First-principles data

At the DFT-PBEsol level, α-lithium aluminum oxide (R-3m) shows a computed smallest valence-to-conduction band gap at the same k-point of 6.499 eV.
At the r2SCAN+rVV10 level, HgMg$_3$S$_2$Te$_2$ (R3m) shows a computed smallest valence-to-conduction band gap at the same k-point of 0.702 eV.
At the HISS level, ZnHfO$_3$ (R3c) (uniaxial strain ∥ [1-100]: +1.5%) shows a computed smallest valence-to-conduction band gap at the same k-point of 6.288 eV.
At the HSEsol level, SnSiGe$_2$ (Pmm2) shows a computed smallest valence-to-conduction band gap at the same k-point of 0.553 eV.
At the TPSS level, ScYTl$_2$Te$_3$S (Pm) shows a computed smallest valence-to-conduction band gap at the same k-point of 0.749 eV.
At the DFT-HSE06 level, HP3-silicon disulfide (uniaxial strain ∥ [100]: +1%) shows a computed smallest valence-to-conduction band gap at the same k-point of 4.385 eV.
At the DFT-r2SCAN level, SrMg$_3$O$_4$ (Cmmm) (at the lattice parameters of CaMg$_3$O$_4$) shows a computed smallest valence-to-conduction band gap at the same k-point of 4.545 eV.
At the DFT-HSE06 level, CdIn$_2$S$_4$ (cadmium indium sulfide) (I4/m) shows a computed smallest valence-to-conduction band gap at the same k-point of 2.536 eV. Experimentally, CdIn2S4 (Fd-3m) has a smallest direct gap of 2.47 eV (300 K, photovoltaic effect).